| crystal | space group | system | method | remark | result |
|---|---|---|---|---|---|
| gaseous CrBr4 | - | name: chromium tetrabromide | B2GP-PLYP-D3(BJ)//ωB97X-D3(BJ) | not checked against measurements; spin-contaminated; a ground state's spin is unsure | first adiabatic ionization energy 9.61 eV |
| bare Ir(111) | - | Co atom (in C5H5Co; bonded to 5 C, and to 3 Ir of the surface) of reacted CoCp(CO)2 (split into C5H5Co (on Ir) and 2 × CO (on Ir)), coverage 0.98 per nm² | r2SCAN ΔSCF on r2SCAN+rVV10 geometries | its lab check passed, but had no case like this; its calibration, in a metal, may not carry over; other products may be lower; less sure for a transition metal in a compound | Co 2p3/2 binding energy (referenced to the Fermi level, calibrated to one measured line) 778.44 eV |
| Al₂Cu | I4/mcm | Ga solute, chemical potentials bounded by the elemental phases or spontaneous vacancy formation, competing compounds not considered | RPBE on r2SCAN geometries | the same calculation in r2SCAN missed its lab check; this route is in doubt | Q (V_Al mechanism, equilibrium, Cu-rich, from the most stable site) 1.59 eV; Al-rich equilibrium activation enthalpy of diffusion via V_Al, with its most stable site as the zero of energy 1.82 eV |
| a 5-atom Cu cluster on θ-TaN(0001), with a full layer of NH in the places of the next N | - | lowest form found, unreacted with the surface | RPBE | the same calculation in r2SCAN+rVV10 missed its lab check; an idealized termination | per-atom dissociation energy of the supported cluster into isolated adatoms 0.89 eV; detachment energy of one atom to an isolated adatom 1.90 eV; E_f/atom, referenced to the bulk metal 1.32 eV; E_bind per atom, free-atom reference (positive = stable) 1.71 eV; energy to split into supported clusters of 3 and 2 atoms 1.54 eV |
| AlMe3 adsorbed on bare β-Si3N4(0001) | - | coverage 0.67 per nm², reacted: split into Al (on N) and 3 × CH3 (on Si), 3 Al-C bonds opened | HSE06-D3//r2SCAN+rVV10 | not checked against measurements; counts from the monomer, though the vapour can be largely dimers; the surface is metastable, as it has a lower form; other products may be lower | energy change on reactive adsorption of the gas-phase molecule (negative if exothermic) -8.54 eV |
| an extra Cs atom in amorphous Al2O3 | - | charge +1, mean over cells | r²SCAN | not checked against measurements; a learned potential made the glass; a lower path may be missing | diffusion barrier for 10 Å of travel starting at the global-minimum site 6.04 eV |
| Ge-Si bond-breaking step in wet etching of SiGe (modeled by the Ge(OH)₃-SiH₃ cluster) by liquid water | - | microsolvated by 3 additional waters, in pure water, associative channel | B3LYP-D4/C-PCM | this method missed its lab check; ωB97M-V's barriers for Ge and SiGe are far above those from measured etch rates | Gibbs free energy rise ΔG (25 °C, between the two barrier-defining points of ωB97M-V) 184.4 kJ/mol |
| gaseous CFBr2 | - | name: dibromofluoromethyl radical | ωB97X-D3(BJ) | - | harmonic frequency 1 of 6 (lowest to highest) 178 cm-1; harmonic frequency 2 of 6 (lowest to highest) 319 cm-1; harmonic frequency 3 of 6 (lowest to highest) 381 cm-1; harmonic frequency 4 of 6 (lowest to highest) 490 cm-1; harmonic frequency 5 of 6 (lowest to highest) 863 cm-1; harmonic frequency 6 of 6 (lowest to highest) 1192 cm-1 |
| non-crystalline In–Ga–Zn oxide with [In]:[Ga]:[Zn] = 4:1:1 | - | In atom (bonded to 5 O at 2.05 to 2.30 Å), melt-quench model no. 4, without defects | HSE06 on r2SCAN geometries | such values missed their lab check, which had only other elements; a learned potential made the glass; the sign means little, as η is near 1 | ¹¹⁵In C_Q 289 MHz |
| V_O in a-In₂O₃ | - | 180-atom model no. 3 | r2SCAN + transition-state theory | a learned potential made the glass; not checked against measurements | Ea from an Arrhenius fit of the defect diffusivity over 100–400 °C, charge state +2 1.16 eV; log10 of the diffusion prefactor in cm²/s (charge +2, 100 to 400 °C) -1.8 |
| the reaction CHC(O)CHCC(C)CC* + O* → CCC(C)CCHC(C)O* + OH* on Ru(10-11) | - | - | harmonic transition-state theory on rev-vdW-DF2 | this method missed its lab check on barriers | 200 °C forward rate constant per site at unit coverages, log10(k/s⁻¹) -3.7; 300 °C forward rate constant per site at unit coverages, log10(k/s⁻¹) -0.7; 400 °C forward rate constant per site at unit coverages, log10(k/s⁻¹) 1.4; log10 of the reverse reaction rate per site in s⁻¹ at unit coverages and 300 °C 1.3 |
| bare W(110) versus amorphous Si₃N₄ with 4.3 NH₂ and 4.3 NH per nm² | - | initial uptake of tetrakis(dimethylamido)molybdenum after the inhibitor aniline (100 Pa; a full layer wherever it stays), P_prec = 10 Pa | transition-state theory on rev-vdW-DF2//r2SCAN+rVV10 (no better than guessing on published processes) | this method missed its lab check on sticking probabilities; first steps on ideal surfaces, not a film's selectivity; one patch of a glass that a learned potential made; the reference surface relaxed to a lower form; the slab has a lower form; this approach missed its lab check on selectivity; uptake on W(110) may be too high | log10 of the ratio of the uptake rate on W(110) to that on Si₃N₄ at 150 °C -0.3; log10 of the ratio of the uptake rate on W(110) to that on Si₃N₄ at 250 °C -0.8; log10 of the ratio of the uptake rate on W(110) to that on Si₃N₄ at 350 °C -1.2 |
| clean AlAs(110) surface | - | reaction Sn (adatom) + Al (top layer) → Sn (top layer) + Al (adatom) (an adatom's exchange into the top layer), 1.36 nm² surface cell | r2SCAN+rVV10 | not checked against measurements; a structure isn't fully relaxed | Ea 1.63 eV; reverse reaction barrier 0.98 eV |
| SrTiO₃/LaScO₃ superlattice (perovskite structure, (110) orientation) | - | 1 and 1 cation planes in turn, stress-free, space group P21, pseudocubic axes a ≤ b, single domain at 0 K and fixed strain | r2SCAN+rVV10 with PBEsol's Born charges and ε∞ | this method missed its lab check; the cell is polar, so this may be a frozen ferroelectric's response; omits the quantum motion that keeps real SrTiO3 non-polar | out-of-plane εr between E = ±1 MV/cm 53.3; electric-field-induced polarisation along the stacking direction at 1 MV/cm 4.63 μC cm⁻²; stored energy density U at 1 MV/cm along the stacking direction 2.30 J/cm³ |
| amorphous GaZnO_x (Ga/Zn = 1/2) | - | Zn atom (neighbours O at 1.86, 1.93 and 1.94 Å; nearest metal Ga at 2.84 Å; 2.45 Å from the defect) at an O vacancy (charge +1; the missing O was bonded to 4 Zn; nearest metals Zn at 1.8 Å, Zn at 2.4 Å, Zn at 2.5 Å, Zn at 2.5 Å and Ga at 3.2 Å) | LAK on r2SCAN geometries | not checked against measurements; a learned potential made the glass; the isotropic part lacks core polarization; this form is never the stable one in HSE06 | a_iso(⁶⁷Zn) 17.8 MHz; ⁶⁷Zn hyperfine principal value (smallest in magnitude) 15.2 MHz; intermediate-magnitude principal value of the ⁶⁷Zn hyperfine tensor 16.0 MHz; zinc-67 principal hyperfine parameter A of largest magnitude 22.1 MHz |
| a free-standing (010) film of 2 cation layers cut from monoclinic (P21/c) ZrO2 | - | bare | LDA on r2SCAN+rVV10 geometries | not checked against measurements; it may have no barrier to the lower form; only metastable | specific surface energy (mean of both faces) 2.25 J/m^2; total energy relative to the bulk m-phase (P21/c) 1880.8 meV per cation; abs. face-to-face vacuum-level offset 0.06 eV |
| Si | - | (V_Si + Hᵢ) complex, lowest formation energy configuration for each q | DD-r2SCAN | - | P_min (q = 0), lowest principal value of the elastic dipole tensor Pij (P > 0 for expansion) -17.7 eV; second-largest principal component of the elastic dipole tensor for charge state 0 (positive if the defect expands the lattice) -1.4 eV; maximum eigenvalue of the elastic dipole tensor Pij for q = 0 (positive = expansive) 3.5 eV |
| third transition state in the aqueous cleavage of the Si-O bond of SiF3-OH by acid hydrolysis with H3O⁺ | - | 3 further explicit waters, etchant at 1 mol/L, associative path; at this point: Si-O breaks | ωB97M-V/SMD//B3LYP-D4 | - | Wiberg index of the scissile Si–O bond to the leaving group 0.23; intrinsic atomic orbital (IAO) charge on the Si center 2.08 e; partial charge on the leaving oxygen from intrinsic atomic orbital analysis -0.69 e |
| cyclo[CH(O)CH₂CH₂CHCHCH]* + O* → cyclo[CH(O)CH₂CHCHCHCH]* + OH* on Rh(111) | - | - | optB88-vdW//rev-vdW-DF2 | not checked against measurements | ΔrE for separately adsorbed species 0.17 eV |
| monolayer of ZrS₂ atop a polar Ga₂Se₃ monolayer isostructural with α-In₂Se₃ | - | 1×1/1×1 stacking, polar layer strained to match, polarization pointing toward ZrS₂ on its tetrahedral side | rev-vdW-DF2 | not checked against measurements; rough, as the gap is nearly or fully closed | VBM relative to the vacuum level above -5.476 eV; CBM energy referenced to the top-surface vacuum level -5.534 eV |
| O adsorbed on free-standing single-layer WSi₂N₄ | - | - | r2SCAN+rVV10 | such values missed their lab check | donor level (+/0) above Ev -0.61 eV; donor level (+/0) below Ec 2.86 eV; (+1/0) charge transition level relative to the vacuum level -5.83 eV; acceptor level (0/-) above Ev 0.50 eV; acceptor level (0/-) below Ec 1.74 eV; (0/-1) charge transition level relative to the vacuum level -4.72 eV |
| beta-Ga₂O₃ | - | point defect Sn_Ga, Ga_oct site, charge state +1, n_def = 1 × 10²⁰ cm⁻³, scattering by free carriers not included | r2SCAN + T-matrix and Boltzmann transport | this method missed its lab check on dopants that give free carriers; the defect's scattering is probably a little low | mode-averaged phonon-defect scattering rate at ν = 1.5 THz 0.54 ns⁻¹; mode-averaged phonon-defect scattering rate at ν = 2 THz 2.3 ns⁻¹; mode-averaged phonon-defect scattering rate at ν = 3 THz 15 ns⁻¹; mode-averaged phonon-defect scattering rate at ν = 4 THz 36 ns⁻¹; mode-averaged phonon-defect scattering rate at ν = 6 THz 27 ns⁻¹ |
| SiMe2(NMe2)2 adsorbed on amorphous SiO2 with 4.1 F per nm² | - | coverage 0.69 per nm², intact | r2SCAN+rVV10 | one small patch, and a learned potential made the glass; the surface is metastable, as it has a lower form | surface deformation energy 0.02 eV; E(adsorbate in adsorbed geometry) − E(relaxed free adsorbate) 0.07 eV; adsorbate-surface interaction energy relative to the deformed fragments -0.77 eV; non-local van der Waals contribution to the adsorption energy -0.56 eV |
| Al(NMe2)3 adsorbed on bare monoclinic HfO2(-111) | - | associative (non-dissociative) adsorption at 0.76 nm⁻² | r2SCAN+rVV10 | - | total Bader charge summed over the adsorbate atoms, net of nuclear charge 0.20 e; VL shift upon adsorption -0.42 eV |
| amorphous InGaZnO₄ | - | Ga atom (bonded to 4 O; 3.31 Å from the defect) at interstitial H (charge +1; as a hydroxyl; nearest metals Zn at 2.3 Å, Zn at 2.3 Å, Zn at 2.6 Å, Zn at 2.6 Å and In at 2.8 Å) | HSE06 on r2SCAN geometries | such values missed their lab check; a learned potential made the glass; the sign means little, as η is near 1 | ⁷¹Ga quadrupole coupling C_Q (eQV_zz/h) -15.0 MHz |
| gaseous tris(dimethylamido)aluminium (Al(NMe2)3) | - | C atom (bonded to 3 H and N; one of 6 alike), free gas-phase molecule | r2SCAN+rVV10 | - | minimum bond distance r_min(C–H) 1.09 Å; largest bond length d(C–H) 1.10 Å; d(C–N) 1.45 Å |
| loss of H⁺ from the neutral complex [MnO₂(OH)₂] to give [MnO₃(OH)]⁻ in water | - | - | PBE0-D3(BJ)/SMD//B3LYP-D4 with 12 explicit outer waters | the same calculation in ωB97M-V/SMD missed its lab check; the method's mean absolute error on like measurements is 2.2 log units; a relaxation didn't converge | acidity constant pK_a at 25 °C 0.9 |
| the gas-phase reaction AlCl2(NHiPr) → AlHCl2 + HN=CMe2 | - | - | PBE0-D3(BJ) | not checked against measurements | reaction enthalpy at 298 K 176.3 kJ/mol; ΔS of reaction at T = 298 K and p = 1 bar 175 J/(mol K) |
| aqueous cleavage of the Si-O bond of SiH(SiH3)2-OH (a cluster model of silicon) by HF with H3O⁺ | - | 3 additional explicit water molecules, 1 M preassociated etchant, associative pathway | PBE0-D3(BJ)/SMD//B3LYP-D4 | this method missed its lab check | ΔG(separated reactants → reactant complex) at 25 °C 24.0 kJ/mol; Gibbs energy change at 25 °C on going from the separated reactants to transition state 1 (Si-F formation accompanied by 3 H transfers) 46.6 kJ/mol; ΔG(separated reactants → intermediate adduct) at 25 °C 28.5 kJ/mol; relative Gibbs energy of the post-reaction complex (25 °C, separated reactants as zero) 10.2 kJ/mol |
| CH₃O on the (321) surface of molybdenum | - | - | rev-vdW-DF2 | - | q_Bader(ads) -0.60 e; ΔΦ upon adsorption (1 adsorbate per 1.11 nm²) -0.30 eV; highest harmonic wavenumber of the adsorbate 3005 cm-1 |
| porous OSG low-k dielectric (SiCOH) with Si:CH3 = 3:2 (represented by Si₂₇C₁₈O₄₅H₅₄) | - | one Cl2 molecule, at the transition state in the bottleneck of one simulation cell, centered 2.9 Å from the nearest atom of the unperturbed glass, shortest contact Cl···H 3.04 Å | r2SCAN+rVV10 | the glass is a bond-switching model; for the intact gas, which may also react with the glass; what the saddle joins is unconfirmed; one of the path's saddles is unconfirmed, so the barrier may be too low; the top is approximate, as no saddle converged | harmonic wavenumber ν̃ of the highest-frequency guest mode in a rigid glass matrix 550 cm-1; ω_harm of the guest (2nd highest mode, fixed host) 70 cm-1; guest harm. vib. freq. (3rd highest, glass fixed) 50 cm-1; guest harm. vib. freq. (4th highest, glass fixed) 30 cm-1 |
| gaseous SiH3OO⁻ | - | rearranged, anion of: silylperoxyl radical | ωB97M-V//ωB97X-D3(BJ) | - | spin multiplicity of the ground state 1 |